GaAs in F-43m, P_As at the (111) extrinsic stacking fault, defect charge 0, its bulk site taken as zero by r²SCAN (VASP) (remark: not checked against measurements) → site energy at 1.2 Å from the fault center toward the cation face (cubic stacking) -0.001 eV, relative defect energy ΔE at a hexagonal (h) site 2.0 Å from the fault mid-plane towards the anion-polar face 0.008 eV, relative energy of the site with local hexagonal stacking 4.5 Å from the fault midplane on the cation-face side 0.008 eV, site energy E_site in cubic (ABC) stacking at a distance of 5.3 Å from the central plane of the fault in the anion-face direction 0.000 eV, site energy E_site in cubic (ABC) stacking at a distance of 8.6 Å from the central plane of the fault in the anion-face direction 0.000 eV
Si in Fd-3m, Pb on Si's site at the extrinsic stacking fault on (111), charge 0, relative to its site in the bulk by HSE06 on r²SCAN geometries (VASP) (remark: not checked against measurements) → E_seg (cubic stacking, 1.2 Å from the fault midplane) -0.004 eV, site energy at 2.0 Å from the fault center (hexagonal stacking) -0.066 eV, site energy at 4.3 Å from the fault center (hexagonal stacking) -0.068 eV
SiC in P63mc, In_Si at the (0001) double Shockley stacking fault (2SSF) of type (6,2), 4H crystal, Zhdanov numbers ordered toward the Si face, Q = -1, vs. the same defect on a hexagonal bulk site on the energetically favored side of the polar fault by r²SCAN (VASP) (remark: not checked against measurements; uncertain by about 0.01 eV from the potential step across the fault) → site energy E_site in cubic (ABC) stacking at a distance of 0.9 Å from the central plane of the fault in the anion-face direction 0.222 eV, site energy at 1.6 Å from the fault center toward the cation face (cubic stacking) 0.155 eV, site energy E_site in cubic (ABC) stacking at a distance of 3.5 Å from the central plane of the fault in the anion-face direction 0.286 eV, site energy at 4.1 Å from the fault center toward the cation face (cubic stacking) 0.084 eV, site energy at 14.2 Å from the fault center toward the cation face (cubic stacking) 0.035 eV
Ge in Fd-3m, P replacing Ge at the coherent twin interface with (111) twin plane, defect charge +1, its bulk site taken as zero by HSE06 on r²SCAN geometries (VASP) (remark: not checked against measurements) → site energy at 1.2 Å from the fault center (hexagonal stacking) -0.016 eV, E_seg (cubic stacking, 2.1 Å from the fault midplane) -0.019 eV